DFT results

compound	symmetry	theory	magnetic moment [Bohr magnetons per atom]
CdIn4Sb4S	Imm2, #44	r2SCAN meta-GGA	0.00
lithium calcium orthosilicate (Li2CaSiO4)	I-42m, #121	HSE06 hybrid DFT	0.00
rock salt scandium monoantimonide	Fm-3m, #225	DFT (PBEsol)	0.00
LaV3O9	P21/m, #11	r2SCAN meta-GGA	0.00
BaSn2	P-3m1, #164	r2SCAN meta-GGA	0.00
Cs2TiGe3O9	P63/m, #176	HSE06 hybrid DFT	0.00
Ti2VPd	P4/mmm, #123	r2SCAN meta-GGA	0.00
antiperovskite lithium oxide chloride	-	r2SCAN meta-GGA	0.00